Relaxed structures from a DFT study of these cases:
- bulk polar (Pca21) ZrO2; stress-free
- bulk bcc Mo; stress-free
- a shorted capacitor of polar (Pca21) ZrO2 (001) between Mo(110) electrodes; 8 cation planes thick, bcc Mo strained to fit the film, abrupt single-domain model

They can include metastable forms, forms that only their symmetry keeps from distorting, and reference structures, such as a clean host or a free molecule. Many lattices were held, and may come from another functional. Learned potentials proposed many of the starting structures, and made any amorphous part.

A periodic stack of film and electrode (55 Mo, 102 O and 48 Zr atoms), relaxed in r2SCAN+rVV10 with its third lattice vector free:
205
Lattice="5.2694 0 0 0 15.1772 0 -0.492 0.4104 31.9279" pbc="T T T"
Zr 5.145 5.039 0.05
O 0.824 1.6 0.569
O 3.424 6.038 0.659
O 3.416 11.097 0.674
O 0.792 11.69 0.729
O 3.503 0.993 0.796
O 0.858 6.629 0.819
O 1.466 3.974 1.093
O 4.035 8.633 1.149
O 4.085 3.63 1.203
O 1.407 9.116 1.166
O 4.036 13.69 1.177
O 1.407 14.178 1.179
Zr 0.177 2.562 2.432
Zr 2.776 5.012 2.462
Zr 0.169 7.706 2.496
Zr 2.798 10.079 2.459
Zr 0.17 12.734 2.474
Zr 2.818 15.07 2.505
O 4.587 0.924 3.236
O 1.945 1.607 3.171
O 4.552 6.002 3.183
O 4.576 11.05 3.204
O 1.945 11.749 3.219
O 1.923 6.673 3.256
O 3.829 3.633 3.714
O 1.191 3.971 3.674
O 3.848 8.692 3.727
O 1.225 9.065 3.736
O 1.232 14.108 3.744
O 3.872 13.723 3.751
Zr 2.487 2.622 4.996
Zr 5.112 4.986 4.992
Zr 2.479 7.692 5.034
Zr 5.11 10.048 5.027
Zr 2.479 12.741 5.041
Zr 5.123 15.095 5.043
O 3.342 0.923 5.729
O 0.718 1.625 5.728
O 3.353 5.989 5.731
O 0.705 6.686 5.735
O 3.343 11.04 5.742
O 0.705 11.749 5.739
O 1.43 4 6.248
O 4.063 3.614 6.262
O 4.055 8.674 6.288
O 1.417 9.062 6.289
O 4.053 13.729 6.295
O 1.42 14.115 6.294
Zr 0.172 2.629 7.547
Zr 2.806 4.988 7.548
Zr 0.169 7.683 7.565
Zr 2.803 10.041 7.573
Zr 0.166 12.739 7.576
Zr 2.804 15.105 7.568
O 4.58 0.925 8.264
O 1.94 1.631 8.27
O 4.577 5.98 8.266
O 1.944 6.691 8.268
O 4.576 11.035 8.277
O 1.946 11.751 8.268
O 3.864 3.614 8.812
O 1.229 4 8.809
O 3.865 8.669 8.838
O 1.229 9.057 8.836
O 3.862 13.733 8.832
O 1.23 14.116 8.831
Zr 2.482 2.633 10.095
Zr -0.153 4.988 10.096
Zr 2.475 7.69 10.112
Zr 5.108 10.036 10.118
Zr 2.478 12.741 10.11
Zr -0.153 15.104 10.102
O 3.345 0.929 10.81
O 0.712 1.627 10.818
O 3.339 5.978 10.795
O 0.706 6.692 10.816
O 3.333 11.033 10.814
O 0.693 11.757 10.794
O 4.058 3.615 11.359
O 1.421 3.999 11.357
O 4.046 8.666 11.391
O 1.413 9.063 11.383
O 4.051 13.737 11.365
O 1.415 14.117 11.372
Zr 0.168 2.631 12.641
Zr 2.803 4.999 12.632
Zr 0.156 12.736 12.64
Zr 2.797 15.11 12.636
Zr 0.179 7.689 12.665
Zr 2.806 10.039 12.666
O 4.582 5.978 13.333
O 4.584 11.026 13.342
O 1.944 11.764 13.319
O 4.565 0.937 13.375
O 1.942 1.631 13.361
O 1.957 6.702 13.356
O 3.86 3.629 13.902
O 1.227 4.006 13.897
O 3.877 8.657 13.946
O 1.241 9.073 13.933
O 3.85 13.739 13.897
O 1.219 14.116 13.917
Zr 2.458 2.678 15.183
Zr -0.174 4.994 15.188
Zr 2.462 7.701 15.221
Zr -0.191 10.012 15.211
Zr 2.447 12.738 15.177
Zr -0.17 15.085 15.181
O 3.299 10.999 15.83
O 0.755 1.604 15.899
O 3.35 6.003 15.933
O 0.677 6.74 15.852
O 0.681 11.741 15.893
O 3.396 0.986 15.998
O 3.996 3.598 16.445
O 1.35 4.038 16.427
O 3.959 13.715 16.408
O 3.964 8.659 16.545
O 1.325 9.094 16.496
O 1.346 14.111 16.482
Zr 0.194 2.644 17.712
Zr 2.798 10.05 17.749
Zr 0.121 12.72 17.721
Zr 2.811 15.125 17.685
Zr 2.855 4.962 17.782
Zr 0.237 7.684 17.759
O 1.271 6.078 18.395
O 3.715 11.719 18.387
O 1.177 0.91 18.523
O 1.104 11.097 18.592
O 3.934 6.634 18.659
O 3.871 1.593 18.781
O 1.903 3.36 18.784
O 4.305 14.263 18.831
O 4.546 4.113 18.906
O 1.868 8.453 18.984
O 4.478 9.365 19.076
O 1.589 13.644 19.078
Mo 2.218 1.703 20.194
Mo 0.965 9.807 20.349
Mo 0.211 15.203 20.35
Mo 3.805 7.986 20.429
Mo 4.32 5.472 20.464
Mo 1.47 6.828 20.466
Mo 3.634 11.002 20.483
Mo 0.863 12.285 20.534
Mo 3.202 13.613 20.479
Mo 4.691 2.707 20.572
Mo 1.969 4.182 20.726
Mo 3.954 0.6 22.514
Mo 1.611 14.491 22.489
Mo 1.018 2.019 22.615
Mo 0.06 7.548 22.555
Mo 2.474 8.907 22.582
Mo 4.896 10.248 22.613
Mo 2.081 11.643 22.604
Mo 4.516 13.049 22.583
Mo 3.405 3.377 22.655
Mo 0.495 4.798 22.695
Mo 2.908 6.18 22.696
Mo 0.612 12.355 24.734
Mo 2.984 13.739 24.739
Mo 2.485 1.304 24.764
Mo 4.87 2.678 24.805
Mo 1.991 4.074 24.835
Mo 4.381 5.479 24.815
Mo 1.51 6.858 24.821
Mo 3.909 8.216 24.81
Mo 1.062 9.58 24.765
Mo 3.489 10.967 24.791
Mo 0.113 15.123 24.752
Mo 3.916 0.62 26.948
Mo 2.007 11.642 26.897
Mo 4.443 13.048 26.91
Mo 1.551 14.401 26.906
Mo 1.049 2.009 26.971
Mo 3.437 3.335 27.004
Mo 0.54 4.729 26.959
Mo 2.926 6.126 26.987
Mo 0.095 7.579 27.015
Mo 2.481 8.921 26.993
Mo -0.396 10.285 26.983
Mo 0.189 15.152 28.948
Mo 1.628 6.776 29.008
Mo 3.412 11.071 29.039
Mo 2.94 13.614 28.95
Mo 1.946 3.937 29.143
Mo 4.456 5.454 29.061
Mo 2.512 1.203 29.19
Mo 4.724 2.538 29.212
Mo 3.904 8.095 29.216
Mo 1.057 9.783 29.174
Mo 0.497 12.331 29.155
O 0.866 5.392 30.401
O 3.663 4.117 30.529
O 2.898 9.633 30.524
O 0.16 8.776 30.74
O 0.24 13.915 30.655
O 2.826 14.785 30.692
Zr 4.597 15.477 31.819
Zr 2.113 2.963 31.92
Zr 1.968 8.115 31.869
Zr 4.603 10.473 31.876
Zr 1.951 13.189 31.871

A periodic stack of film and electrode (55 Mo, 102 O and 48 Zr atoms), relaxed in r2SCAN+rVV10 with its third lattice vector free:
205
Lattice="5.2694 0 0 0 15.1772 0 1.1136 3.5951 32.047" pbc="T T T"
Zr 5.151 4.888 0.024
O 3.419 0.926 0.615
O 3.386 11.055 0.629
O 0.784 6.607 0.696
O 0.747 11.622 0.67
O 0.811 1.543 0.751
O 3.398 5.983 0.786
O 4.075 13.694 1.012
O 1.444 8.982 1.126
O 4.07 8.653 1.163
O 1.431 14.024 1.163
O 4.059 3.549 1.268
O 1.431 3.954 1.324
Zr 0.176 7.615 2.439
Zr 2.776 10.015 2.424
Zr 0.131 12.692 2.419
Zr 2.803 15.112 2.393
Zr 2.827 4.968 2.55
Zr 0.193 2.6 2.554
O 4.568 0.886 3.182
O 1.928 6.639 3.241
O 4.533 11.021 3.179
O 1.895 11.691 3.174
O 1.948 1.567 3.253
O 4.594 5.95 3.26
O 3.818 13.709 3.646
O 3.828 8.648 3.706
O 1.198 9.013 3.696
O 1.184 14.061 3.696
O 3.879 3.57 3.8
O 1.24 3.95 3.825
Zr 2.477 7.659 5.012
Zr 5.097 10.008 4.98
Zr 2.462 12.707 4.962
Zr 5.117 15.063 4.987
Zr 2.484 2.594 5.07
Zr 5.118 4.955 5.076
O 3.332 11.016 5.71
O 0.7 11.707 5.708
O 3.359 0.895 5.757
O 0.708 1.574 5.767
O 3.332 5.949 5.756
O 0.712 6.655 5.76
O 4.057 13.696 6.241
O 4.053 3.58 6.332
O 1.419 3.951 6.344
O 4.054 8.645 6.265
O 1.413 9.03 6.262
O 1.425 14.075 6.255
Zr 2.796 10.017 7.532
Zr 5.432 12.703 7.525
Zr 2.795 15.063 7.542
Zr 5.437 2.59 7.592
Zr 2.803 4.962 7.593
Zr 5.432 7.659 7.557
O 4.57 11.01 8.246
O 1.936 11.72 8.249
O 1.929 1.568 8.329
O 4.587 5.941 8.272
O 1.94 6.668 8.271
O 4.555 16.077 8.311
O 3.853 8.645 8.812
O 1.222 9.034 8.812
O 3.852 13.703 8.812
O 1.216 14.076 8.811
O 3.86 3.578 8.862
O 1.226 3.952 8.872
Zr 2.486 2.601 10.134
Zr 5.108 4.961 10.121
Zr 2.465 7.662 10.095
Zr 5.099 10.015 10.081
Zr 2.47 12.704 10.079
Zr 5.123 15.067 10.089
O 3.305 5.926 10.773
O 0.676 6.69 10.768
O 3.316 11 10.771
O 0.675 11.743 10.766
O 0.725 1.566 10.89
O 3.385 16.096 10.892
O 4.058 3.577 11.4
O 1.417 3.963 11.408
O 4.033 8.64 11.355
O 1.394 9.048 11.355
O 4.063 13.717 11.37
O 1.43 14.087 11.375
Zr 2.815 4.991 12.649
Zr 5.438 7.671 12.628
Zr 2.801 10.004 12.624
Zr 5.44 12.693 12.623
Zr 2.809 15.059 12.637
Zr 5.457 2.605 12.669
O 4.644 5.891 13.234
O 1.984 6.739 13.226
O 4.592 10.974 13.257
O 1.969 11.768 13.251
O 1.952 1.588 13.39
O 4.505 16.151 13.605
O 3.918 3.585 13.933
O 3.868 8.618 13.901
O 1.233 9.07 13.904
O 3.874 13.701 13.921
O 1.241 14.106 13.941
O 1.281 3.956 13.952
Zr 2.556 2.614 15.167
Zr 5.079 5.006 15.164
Zr 2.407 7.708 15.161
Zr 5.045 10.015 15.167
Zr 2.418 12.634 15.163
Zr 5.111 14.97 15.209
O 3.209 5.884 15.601
O 0.613 6.751 15.637
O 3.209 10.901 15.703
O 0.582 11.781 15.724
O 1.08 16.528 15.929
O 1.36 3.845 16.426
O 3.909 13.705 16.444
O 3.992 3.661 16.532
O 3.925 8.588 16.475
O 1.236 9.11 16.484
O 3.851 16.327 16.475
O 1.346 13.991 16.583
Zr 5.392 2.425 17.456
Zr 2.696 5.097 17.59
Zr 5.383 7.68 17.676
Zr 2.77 9.846 17.745
Zr 5.317 12.726 17.75
Zr 2.749 14.989 17.737
O 4.622 5.828 17.931
O 2.048 6.977 17.944
O 4.143 11.191 18.172
O 1.478 11.356 18.522
O 1.744 16.628 18.529
O 1.044 4.169 18.933
Mo 4.846 5.674 20.003
Mo 2.151 7.303 20.065
Mo 0.754 15.359 20.139
Mo 1.504 9.929 20.24
Mo 1.372 12.692 20.226
Mo 3.744 14.032 20.226
Mo 3.102 16.843 20.227
Mo 4.42 8.528 20.265
Mo 4.072 11.288 20.277
Mo 5.379 2.949 20.39
Mo 2.563 4.418 20.359
Mo 3.563 6.473 22.345
Mo 5.957 7.804 22.335
Mo 4.072 3.704 22.39
Mo 1.173 5.122 22.382
Mo 3.065 9.212 22.379
Mo 5.493 10.594 22.373
Mo 2.627 11.981 22.376
Mo 5.057 13.344 22.381
Mo 2.165 14.743 22.352
Mo 4.569 16.066 22.381
Mo 1.688 17.467 22.381
Mo 5.488 3.001 24.523
Mo 2.595 4.409 24.54
Mo 4.986 5.777 24.547
Mo 2.142 7.156 24.529
Mo 1.664 9.891 24.536
Mo 1.185 12.653 24.54
Mo 3.578 14.029 24.549
Mo 5.991 15.408 24.511
Mo 3.117 16.8 24.533
Mo 4.543 8.518 24.551
Mo 4.065 11.278 24.564
Mo 4.061 3.709 26.719
Mo 1.188 5.082 26.706
Mo 3.586 6.444 26.744
Mo 3.105 9.18 26.731
Mo 5.476 10.597 26.746
Mo 5.014 13.384 26.713
Mo 2.15 14.699 26.745
Mo 4.533 16.057 26.701
Mo 1.651 17.458 26.659
Mo 5.988 7.829 26.756
Mo 2.595 11.982 26.755
Mo 5.472 18.148 28.684
Mo 1.739 9.888 28.794
Mo 4.067 11.281 28.79
Mo 2.538 4.121 28.896
Mo 5.01 5.925 28.948
Mo 2.186 7.026 28.912
Mo 6.012 15.507 28.867
Mo 3.081 16.847 28.886
Mo 4.695 8.482 29.028
Mo 6.267 12.635 28.989
Mo 3.46 13.933 28.954
O 5.953 4.4 30.12
O 3.33 5.474 30.089
O 5.285 14.15 30.132
O 3.283 9.98 30.168
O 2.553 15.356 30.191
O 4.911 16.782 30.2
O 5.859 9.481 30.349
O 5.092 11.861 30.626
O 2.435 12.781 30.552
O 4.962 7.195 30.719
O 2.58 17.923 30.674
O 2.317 7.523 30.871
Zr 3.643 11.176 31.941
Zr 3.53 16.286 31.92
Zr 3.622 6.304 32.037
Zr 6.219 13.54 31.96
Zr 6.325 18.741 31.993
